Simulation summary

| formula | symmetry | case | functional | result |
|---|---|---|---|---|
| tetragonal Pd6MnMg | I4mm | - | PBEsol+DMFT | maximum PM-phase persistent d-shell moment 4.157 μB; maximum equal-time d-shell moment 4.231 μB |
| tetragonal Al4Ni2RuMn | P4/mmm | - | PBEsol+DMFT | maximum PM-phase persistent d-shell moment 2.337 μB; maximum equal-time d-shell moment 2.761 μB |
| orthorhombic HMnOBr | Cmc21 | - | PBEsol+DMFT | maximum PM-phase persistent d-shell moment 4.875 μB; maximum equal-time d-shell moment 4.887 μB |
| CoIrAgCu | Pmm2 | - | PBEsol+DMFT | maximum PM-phase persistent d-shell moment 1.372 μB; maximum equal-time d-shell moment 1.802 μB; quasiparticle mass enhancement factor m*/mb 3.226 |
| rhombohedral SnInNi3S2 | R-3m | -0.75% biaxial strain in the (0001) plane | PBEsol+DMFT | maximum PM-phase persistent d-shell moment 0.060 μB; maximum equal-time d-shell moment 0.982 μB; quasiparticle mass enhancement factor m*/mb 1.213 |
| tetragonal Cu5NiPt4 | P4/mmm | on the lattice of Pt4AuCu5 | PBEsol+DMFT | maximum PM-phase persistent d-shell moment 0.503 μB; maximum equal-time d-shell moment 1.012 μB; quasiparticle mass enhancement factor m*/mb 1.225 |
| 1T-niobium disulfide | - | +2.4% uniaxial strain along [1-100] | PBEsol+DMFT | maximum PM-phase persistent d-shell moment 0.171 μB; maximum equal-time d-shell moment 1.675 μB; quasiparticle mass enhancement factor m*/mb 1.120 |
| rhombohedral Al3CuCo3 | R3m | -1.5% uniaxial strain along [0001] | PBEsol+DMFT | maximum PM-phase persistent d-shell moment 1.016 μB; maximum equal-time d-shell moment 1.664 μB; quasiparticle mass enhancement factor m*/mb 2.242 |
| tetragonal SRO (SrRuO3) | I4/mcm | - | PBEsol+DMFT | maximum PM-phase persistent d-shell moment 1.199 μB; maximum equal-time d-shell moment 1.845 μB; quasiparticle mass enhancement factor m*/mb 2.567 |
| hexagonal Ru6BSi2 | P-62m | - | PBEsol+DMFT | maximum PM-phase persistent d-shell moment 0.128 μB; maximum equal-time d-shell moment 1.545 μB; quasiparticle mass enhancement factor m*/mb 1.199 |
| TiCo4Al3 | I4/mmm | at 6 GPa | PBEsol+DMFT | maximum PM-phase persistent d-shell moment 0.236 μB; maximum equal-time d-shell moment 1.581 μB; quasiparticle mass enhancement factor m*/mb 1.464 |
| orthorhombic MnAg2BaS4 | I222 | +2.25% shear strain between [001] and [100] | PBEsol+DMFT | maximum PM-phase persistent d-shell moment 3.314 μB; maximum equal-time d-shell moment 3.539 μB |
| orthorhombic GaCo5C2 | Immm | -0.5% biaxial strain in the (001) plane | PBEsol+DMFT | maximum PM-phase persistent d-shell moment 0.494 μB; maximum equal-time d-shell moment 1.522 μB; quasiparticle mass enhancement factor m*/mb 1.546 |
| hexagonal Ni6ZrGe6 | P6/mmm | - | PBEsol+DMFT | maximum PM-phase persistent d-shell moment 0.071 μB; maximum equal-time d-shell moment 0.985 μB; quasiparticle mass enhancement factor m*/mb 1.200 |
| MnRuBr6 | C2/m | -2.4% biaxial strain in the (010) plane | PBEsol+DMFT | maximum PM-phase persistent d-shell moment 4.775 μB; maximum equal-time d-shell moment 4.797 μB |
| tetragonal Al4Ru2PtCo | P4mm | - | PBEsol+DMFT | maximum PM-phase persistent d-shell moment 0.213 μB; maximum equal-time d-shell moment 1.365 μB; quasiparticle mass enhancement factor m*/mb 1.266 |
| tetragonal TiAlLiSe4 | I-4 | - | PBEsol+DMFT | maximum PM-phase persistent d-shell moment 0.000 μB; maximum equal-time d-shell moment 1.476 μB |
| trigonal FeCdRbCsH6 | P3m1 | - | PBEsol+DMFT | maximum PM-phase persistent d-shell moment 0.024 μB; maximum equal-time d-shell moment 1.327 μB |
| tetragonal Ru4WTi5 | P4/mmm | - | PBEsol+DMFT | maximum PM-phase persistent d-shell moment 0.057 μB; maximum equal-time d-shell moment 1.577 μB; quasiparticle mass enhancement factor m*/mb 1.088 |
| Co8Li3ZnGe4 | I4/mmm | - | PBEsol+DMFT | maximum PM-phase persistent d-shell moment 0.145 μB; maximum equal-time d-shell moment 1.362 μB; quasiparticle mass enhancement factor m*/mb 1.471 |
| rhombohedral Mn2SSe2 | R-3m | - | PBEsol+DMFT | maximum PM-phase persistent d-shell moment 4.075 μB; maximum equal-time d-shell moment 4.200 μB |
| orthorhombic RuCrP | Pnma | - | PBEsol+DMFT | maximum PM-phase persistent d-shell moment 3.177 μB; maximum equal-time d-shell moment 3.493 μB |
| orthorhombic NiPt6Co2Fe3 | Amm2 | - | PBEsol+DMFT | maximum PM-phase persistent d-shell moment 2.649 μB; maximum equal-time d-shell moment 2.864 μB |
| tetragonal Pd4W | I4/m | - | PBEsol+DMFT | maximum PM-phase persistent d-shell moment 0.014 μB; maximum equal-time d-shell moment 0.769 μB; quasiparticle mass enhancement factor m*/mb 1.028 |
| tetragonal dichromium boride (Cr2B) | I4/mcm | at 3 GPa | PBEsol+DMFT | maximum PM-phase persistent d-shell moment 0.201 μB; maximum equal-time d-shell moment 1.905 μB; quasiparticle mass enhancement factor m*/mb 1.242 |
| tetragonal MnCrV4 | P4/mmm | +2.4% biaxial strain in the (100) plane, other dimensions held | PBEsol+DMFT | maximum PM-phase persistent d-shell moment 0.239 μB; maximum equal-time d-shell moment 1.964 μB; quasiparticle mass enhancement factor m*/mb 1.282 |
| B2 RuTi | - | -0.5% uniaxial strain along [111] | PBEsol+DMFT | maximum PM-phase persistent d-shell moment 0.049 μB; maximum equal-time d-shell moment 1.555 μB; quasiparticle mass enhancement factor m*/mb 1.113 |
| MoVPt2S8 | P2 | - | PBEsol+DMFT | maximum PM-phase persistent d-shell moment 0.802 μB; maximum equal-time d-shell moment 1.924 μB; quasiparticle mass enhancement factor m*/mb 1.715 |
| hexagonal Ga2RuZr6 | P-62m | - | PBEsol+DMFT | maximum PM-phase persistent d-shell moment 0.031 μB; maximum equal-time d-shell moment 1.496 μB; quasiparticle mass enhancement factor m*/mb 1.008 |
| tetragonal InTi | P4/mmm | - | PBEsol+DMFT | maximum PM-phase persistent d-shell moment 0.385 μB; maximum equal-time d-shell moment 1.709 μB; quasiparticle mass enhancement factor m*/mb 1.334 |
| Ni7Pt2 | P-31m | - | PBEsol+DMFT | maximum PM-phase persistent d-shell moment 0.372 μB; maximum equal-time d-shell moment 1.044 μB; quasiparticle mass enhancement factor m*/mb 2.202 |
| trigonal Nb2Sn2PtS10 | P-3m1 | - | PBEsol+DMFT | maximum PM-phase persistent d-shell moment 0.241 μB; maximum equal-time d-shell moment 1.687 μB; quasiparticle mass enhancement factor m*/mb 1.173 |